{"formula": "RaHCl", "sg": "P4/nmm, tetragonal", "xc": "r2SCAN+rVV10 shifted to the HSE06 gap", "refractive index in the long-wavelength limit": 1.84, "optical permittivity ε_opt": 3.38, "index of refraction at 589 nm": 1.87, "long-wavelength birefringence": 0.006, "589 nm birefringence": 0.005, "Abbe no.": 35}
{"formula": "BiSc4S2", "sg": "Cmcm, orthorhombic", "xc": "DFT (r2SCAN)", "Sc 3d PDOS at EF (states/eV/Sc atom)": 0.58, "Bi 6s PDOS at EF (states/eV/Bi atom)": 0.002, "Bi 6p PDOS at EF (states/eV/Bi atom)": 0.041, "S 3p PDOS at EF (states/eV/S atom)": 0.027}
{"formula": "CuAgCl4", "sg": "C2/c, monoclinic", "xc": "r2SCAN+rVV10", "heat of formation [eV/atom]": -0.7}
{"formula": "Ti4WMn5", "sg": "P4/mmm", "xc": "DFT (r2SCAN)", "density of states at the Fermi level with spin-orbit coupling [per eV per atom]": 0.60, "atomisation energy per atom including spin-orbit effects [eV/atom]": 4.32}
{"formula": "Pt2RuNb3", "sg": "Pmma, orthorhombic", "xc": "DFT (r2SCAN)", "mean Bader basin volume V_Bader of Nb [Å³]": 13.3, "mean Bader basin volume V_Bader of Ru [Å³]": 17.5, "mean Bader basin volume V_Bader of Pt [Å³]": 19.7}
{"formula": "Mg6MnS8", "sg": "Fm-3m", "xc": "DFT (r2SCAN)", "CBM effective mass [m0]": 0.81}
{"formula": "CsCmO2", "sg": "P63/mmc", "xc": "DFT (r2SCAN)", "absolute value of eQV_zz/h at the oxygen nucleus [MHz]": 0.021, "highest zero-field quadrupole resonance frequency of the O nuclei [MHz]": 0.006}
{"formula": "HfInAgS3", "sg": "Cmcm, orthorhombic", "xc": "DFT (r2SCAN)", "distance between the nearest silver and sulfur atoms [Å]": 2.50, "distance between the nearest hafnium and sulfur atoms [Å]": 2.53, "distance between the nearest indium and sulfur atoms [Å]": 2.66}